DFT results

At the harmonic transition-state theory on r2SCAN+rVV10//rev-vdW-DF2 level, the reaction Ta(N(CH3)2)5* → Ta(CH3NCH2)(N(CH3)2)4* + H* on Al-terminated Al3Ta(110) (remark: the same calculation in rev-vdW-DF2 missed its lab check on barriers; the barrier may be too low, as DFT didn't follow the whole path) shows a base-10 logarithm of the forward reaction rate constant in s⁻¹ at 200 °C of 1.2, a base-10 logarithm of the forward reaction rate constant in s⁻¹ at 300 °C of 3.3, a base-10 logarithm of the forward reaction rate constant in s⁻¹ at 400 °C of 4.8, a base-10 logarithm of the per-site reverse rate constant in s⁻¹ at 300 °C and unit coverages of 3.9 and a log10 of the reactive uptake coefficient per gas-surface collision at T = 300 °C of -7.8.